First-principles data

Crystal & Space group & System & Functional & Result \\
\hline
tetragonal Mg1 O2 V1 & I41/amd, No. 141 & - & HSE06 & calculated widest band gap in the vicinity of the Fermi level 2.793 eV; calculated energy gap between occupied and unoccupied states 2.793 eV; max. atomic spin moment m_s 2.578 Bohr magnetons \\
monoclinic Ag5 La4 Pd2 & P2/m, No. 10 & - & PET-MAD-S 1.6 (machine-learned potential) & ΔH_f -0.43 eV per atom \\
tetragonal Co3 Rh2 & I4/mmm, No. 139 & - & SevenNet-0 (machine-learned potential) & bulk modulus K 234 GPa \\
Na9Ta2VTe12 & P3m1 & - & r²SCAN+D3(BJ)-ATM & ΔH_f -0.75 eV per atom \\
monoclinic Pb1 S2 Sn1 & C2/m, No. 12 & - & r2SCAN & shortest interatomic distance d_min 2.915 angstrom \\
monoclinic Al1 Ga4 In3 Sb8 & Cm, No. 8 & neutral antisite Al on the In sublattice (site 2 of 3), simulation box of 48 atoms & r2SCAN & mean radial displacement of the defect's first coordination shell (positive outward) -0.122 angstrom; largest atomic shift in the host crystal 0.134 angstrom \\
MgZn4O5 & Immm & - & r²SCAN+D3(BJ) & average electron effective mass 0.25 m_0 \\
trigonal Ac2 Br1 H2 P1 & P-3m1, No. 164 & neutral Ac vacancy, simulation box of 24 atoms & r2SCAN & mean radial displacement of the defect's first coordination shell (positive outward) -0.041 angstrom; largest atomic shift in the host crystal 1.844 angstrom \\
tetragonal Hf2 Sb1 (001) surface & I4/mmm, No. 139 & 9.4 Å thick layer & HLE17 & work function Φ 4.22 eV \\
cubic Al1 Co1 Si1 & F-43m, No. 216 & neutral antisite Al on the Si sublattice, simulation box of 24 atoms & LDA & N(E) within ~0.4 eV of E_F 0.642 states/eV per atom \\
cubic Ir1 Ni1 V6 & Pm-3, No. 200 & Ru incorporated on the Ir sublattice, 1 out of 4 & r2SCAN & ΔE_sub 0.93 eV \\
Ba1 Ru1 Y3 & - & thin (001)-oriented layer, thickness ≈ 13 Å, indices referred to the ordered cell, Ca substituted for the outermost Ba & r2SCAN & net spin moment 0.07 μB per atom \\
monoclinic As1 Sc3 Te2 & C2/c, No. 15 & - & r2SCAN & calculated band-gap energy 0.00 eV \\
Cr1 I6 Li1 Rb2 & - & thin (10-10)-oriented layer, around 14 Å in thickness, indices relative to the ordered structure's axes & HSE03 & calculated band-gap energy 1.86 eV \\
monoclinic Pd6 Sn1 Sr2 & C2/m, No. 12 & - & optB86b-vdW & N(E) within ~0.4 eV of E_F 0.363 states/eV per atom \\
cubic F3 Rh1 & Fd-3m, No. 227 & Br incorporated on the F sublattice, 1 out of 24 & HSE06 & a 10.39 angstrom; average distance from the dopant site to its 2 nearest neighbors 2.364 angstrom; change in cell volume per atom 2.708 % \\